First-principles data

α-quartz SiO$_2$, defect pair of H in an interstitial position and a Si vacancy defect ($\mathrm{H_{i}}$–$\mathrm{Vac_{Si}}$), energetically preferred configuration in each charge state
functional: HSEsol
remark: depends on the cell's size; not checked against measurements
relaxation volume in charge state -1 with the Fermi level at the valence band maximum: -45.0 Å^3
ΔV$_{rel}$ (q = -1, E$_F$ = E$_C$): -61.7 Å^3
biaxial strain coefficient of the formation energy ((001) plane, tensile strain positive) in charge state -1, Fermi energy at the valence-band maximum: 91 meV/%
lowest slope of formation energy vs. tensile strain among defect orientations, uniaxial stress along [100], charge -1, Fermi level at the valence band maximum: -25 meV/%
upper limit over orientations of the formation energy vs. tensile strain slope, uniaxial stress along [100], charge -1, Fermi energy at the valence band edge: 77 meV/%